Simulation summary

According to r2SCAN, cubic Cs2Sn2O3 [I213] has a magnetic moment of 0.00 μB per atom.
According to HSEsol, orthorhombic Cs5AsS4Cl2 [Amm2] has a magnetic moment of 0.00 μB per atom.
At the r2SCAN+rVV10 level, ZrSnF6 [P2/c] shows a magnetic moment of 0.00 μB per atom.
According to r2SCAN, tetragonal YPt2Zn9 [I41/amd] has a magnetic moment of 0.00 μB per atom.